DFT results

compound; space group; case; functional; result; expt.
VNbC2; P-6m2; -3% biaxial strain in the (0001) plane; PBEsol; lowest optical phonon at the zone centre (negative if imaginary) 205.6 cm⁻¹; -
full-Heusler NbFe2Al; -; -1.5% biaxial strain in the (001) plane; PBEsol; lowest optical phonon at the zone centre (negative if imaginary) 238.6 cm⁻¹; -
beta-MgCl2; P-3m1; +1.5% biaxial strain in the (0001) plane, other dimensions held; r²SCAN+D3(BJ); lowest optical phonon at the zone centre (negative if imaginary) 160.3 cm⁻¹; -
4H-germanium carbide; -; +2% biaxial strain in the (0001) plane, other dimensions held; PBEsol; lowest optical phonon at the zone centre (negative if imaginary) 116.6 cm⁻¹; -
PbSnPBi; R3m; -; PBE+D3(BJ); lowest optical phonon at the zone centre (negative if imaginary) 27.18 cm⁻¹; -
MgBe2P2; P-3m1; -1.6% uniaxial strain along [11-20]; LDA; "lowest optical phonon at the zone centre (negative if imaginary) 162.3 cm⁻¹; mean electronic relative permittivity 9.706; long-wavelength refractive index (mean over directions) 3.115"; -
MoSSe; -; ultrathin sheet, +2.4% biaxial strain in its plane; GFN1-xTB (tight binding); lowest optical phonon at the zone centre (negative if imaginary) 92.54 cm⁻¹; -
hafnium titanate; P2_1/c; -; r2SCAN; lowest optical phonon at the zone centre (negative if imaginary) -158.2 cm⁻¹; -
InGaNAs; P3m1; -; PET-MAD-S 1.6 (machine-learned potential); lowest optical phonon at the zone centre (negative if imaginary) 64.60 cm⁻¹; -
Li2O; Fm-3m; +1.2% biaxial strain in the (001) plane; SevenNet-l3i5 (machine-learned potential); lowest optical phonon at the zone centre (negative if imaginary) 350.7 cm⁻¹; -
Pt3Te2; -; ultrathin sheet, -1% biaxial strain in its plane; PBE; lowest optical phonon at the zone centre (negative if imaginary) 23.45 cm⁻¹; -
fluorite-type lutetium dihydride; -; +1% biaxial strain in the (111) plane; CHGNet 0.3.0 (machine-learned potential); lowest optical phonon at the zone centre (negative if imaginary) 469.9 cm⁻¹; -
BaSr2MgGe2O8; P-3m1; -; r2SCAN; lowest optical phonon at the zone centre (negative if imaginary) -80.63 cm⁻¹; -
PtSe; -; ultrathin sheet, on the lattice of PtTe; SevenNet-0 (machine-learned potential); lowest optical phonon at the zone centre (negative if imaginary) 54.19 cm⁻¹; -
WMoSe4; Pmmn; +1% uniaxial strain along [010]; GFN1-xTB (tight binding); lowest optical phonon at the zone centre (negative if imaginary) 19.02 cm⁻¹; -
TiO2; Fm-3m; on the lattice of ZrO2; PBEsol; "lowest optical phonon at the zone centre (negative if imaginary) -255.8 cm⁻¹; mean electronic relative permittivity 11.33; long-wavelength refractive index (mean over directions) 3.365; birefringence (extraordinary less ordinary index) 0.000"; "unstrained TiO2 (phase not stated): refractive index 2.7 (in the visible); unstrained TiO2 (rutile, P42/mnm): electronic permittivity 7, size of the birefringence 0.287 (mean value)"
Mn2Ni4CdGa; R-3m; -; MACE-MPA-0 (machine-learned potential); lowest optical phonon at the zone centre (negative if imaginary) 86.88 cm⁻¹; -
germanium(II) selenide; -; ultrathin sheet, +2.25% uniaxial strain along a shortest lattice vector; PBE; lowest optical phonon at the zone centre (negative if imaginary) 69.81 cm⁻¹; -
KBiCl4; -; sheet; PBEsol; lowest optical phonon at the zone centre (negative if imaginary) 36.45 cm⁻¹; -
zinc-blende InAs; F-43m; -1.5% uniaxial strain along [111]; PBEsol; lowest optical phonon at the zone centre (negative if imaginary) 210.3 cm⁻¹; -
elemental silicon; C2/m; +3.6% uniaxial strain along [100]; r2SCAN; lowest optical phonon at the zone centre (negative if imaginary) 100.5 cm⁻¹; -
SnTiO2Se; Pmm2; -; LDA; lowest optical phonon at the zone centre (negative if imaginary) -122.3 cm⁻¹; -
monoclinic NiTi; -; -4.5% biaxial strain in the (010) plane, other dimensions held; PET-MAD-S 1.6 (machine-learned potential); lowest optical phonon at the zone centre (negative if imaginary) 154.7 cm⁻¹; -
GaAlP2; R3m; -3% biaxial strain in the (0001) plane; r²SCAN+D3(BJ); "lowest optical phonon at the zone centre (negative if imaginary) 83.11 cm⁻¹; mean electronic relative permittivity 10.49; long-wavelength refractive index (mean over directions) 3.238"; -
Li2Be2CSe; P4mm; -; PBE+D3(BJ); lowest optical phonon at the zone centre (negative if imaginary) 176.3 cm⁻¹; -
rhombohedral barium metatitanate; -; +1.2% biaxial strain in the (0001) plane; PET-OMat-S+D3(BJ) (machine-learned potential); lowest optical phonon at the zone centre (negative if imaginary) 154.5 cm⁻¹; -
wurtzite GaP; P63mc; +2.4% uniaxial strain along [11-20], other dimensions held; PBEsol; lowest optical phonon at the zone centre (negative if imaginary) 74.16 cm⁻¹; -
Ge5Si3; P3m1; +0.5% biaxial strain in the (0001) plane; PET-MAD-S 1.6 (machine-learned potential); lowest optical phonon at the zone centre (negative if imaginary) 58.35 cm⁻¹; -
Cd2SSe; R3m; -; LDA; lowest optical phonon at the zone centre (negative if imaginary) 35.23 cm⁻¹; -
LaMn4In8; I4/mmm; -; PET-OMat-S (machine-learned potential); lowest optical phonon at the zone centre (negative if imaginary) 68.51 cm⁻¹; -
zinc silicon nitride; P3m1; +2.4% biaxial strain in the (0001) plane; PBE+D3(BJ); lowest optical phonon at the zone centre (negative if imaginary) 162.3 cm⁻¹; -
Mg2ZnO3; P-3m1; -0.8% biaxial strain in the (0001) plane; PBEsol; "lowest optical phonon at the zone centre (negative if imaginary) 145.1 cm⁻¹; mean electronic relative permittivity 3.696; long-wavelength refractive index (mean over directions) 1.923; birefringence (extraordinary less ordinary index) -0.013"; -